Calculations on CoSiTi (space group P4/nmm, tetragonal) with r2SCAN (remark: without LO-TO splitting) yield a maximum zone-center phonon frequency (no LO-TO splitting) of 430 cm-1. With optB88-vdW, we obtain for Ni2Ir (space group P-6m2) a total magnetic moment per atom of 0.26 μ_B/atom. Calculations on AsBrTe (space group P6_3mc, hexagonal) with MACE-MPA-0+D3(BJ) (machine-learned potential) yield a Hill-averaged shear modulus G_H of 10.69 GPa, a Hill-averaged Young's modulus of 27.02 GPa, an elastic tensor component C11 of 57.48 GPa, an elastic tensor component C12 of 24.38 GPa, an elastic tensor component C13 of 9.17 GPa and an elastic tensor component C33 of 15.09 GPa. Calculations on InN4Sc3 (space group Pm-3m, cubic) (at 7.5 GPa) with PBEsol yield a calculated smallest direct gap of 0.617 eV. Calculations on Bi2I2STe (space group P3m1, trigonal) with r²SCAN+D3(BJ) yield a formation enthalpy of -0.56 eV/atom. Calculations on AlAsIn3Sb3 (space group Cm, monoclinic) with r2SCAN yield a density of 5.292 g/cm³, an avg. NN distance r_NN of 2.629 Å, a unit-cell edge length a of 8.961 Å, a b-axis length of 8.982 Å, a cell parameter along the c axis of 7.737 Å and a β (conventional cell) of 125.1 °. With optPBE-vdW, we obtain for Hg3Se2Te (space group P3m1, trigonal) a cell volume per atom of 33.3 A^3/atom. With PBEsol, we obtain for AgO2Sc (space group P6_3/mmc, hexagonal) (+1% (0001) biaxial strain) a lowest Γ-point phonon frequency excluding acoustic modes (imaginary reported as negative) of 38.11 cm-1, a κ_l,avg (300 K) of 18.36 W/(m K), a phonon thermal conductivity perpendicular to the c-axis at 300 K of 14.84 W/(m K), a lattice thermal conductivity parallel to c (300 K) of 25.41 W/(m K) and an orientation-averaged phonon thermal conductivity at 300 K for isotopically pure material of 18.44 W/(m K). With PBEsol, we obtain for Ag2Cu (space group I4/mmm, tetragonal) a cell volume per atom of 14.9 A^3/atom. Calculations on hcp rhodium (at 8 GPa) with HSE06 yield a density of states N(E) averaged over approximately E_F ± 0.2 eV of 1.264 states/eV per atom. With r²SCAN+rVV10, we obtain for Hg6SSe4Te (space group P3m1) a formation enthalpy of -0.20 eV/atom. Calculations on CuInMgPt (space group F-43m, cubic) with PBEsol+SOC yield a density of states N(E) averaged over approximately E_F ± 0.2 eV of 0.297 states/eV per atom, a Fermi velocity averaged over the Fermi surface of 10.73 10⁵ m/s, a Hill-averaged shear modulus G_H of 29.11 GPa, a Hill-averaged Young's modulus of 80.97 GPa, an elastic tensor component C11 of 131.0 GPa and an elastic tensor component C12 of 119.8 GPa. With PBEsol, we obtain for FePb (space group P6/mmm, hexagonal) a density of states N(E) averaged over approximately E_F ± 0.2 eV of 0.775 states/eV per atom, an electron spin polarization in an energy window around E_F of -22.88 % and a largest local spin magnetic moment μ_spin of 2.328 μB. With HSE06, we obtain for hexagonal hafnium diboride a calculated energy gap of 0.00 eV. Measurements on it find a band gap of 0 eV (a metal, no gap). Calculations on As2Ga3InSb2 (space group R3m, rhombohedral) (at the lattice parameters of InAl3As2Sb2) with LAK (remark: doubtful: the gap is so narrow that the bands may be crossed or inverted) yield a calculated smallest direct gap of 0.041 eV. Calculations on BMo2Sn (space group P6_3/mmc, hexagonal) with r2SCAN yield a ρ_ab (phonon-limited, 300 K) of 31.94 μΩ-cm, a c-axis electron-phonon resistivity at 300 K of 45.98 μΩ-cm, a λ_ep of 0.686 and a mean free path l_e of conduction electrons at 300 K of 3.558 nm.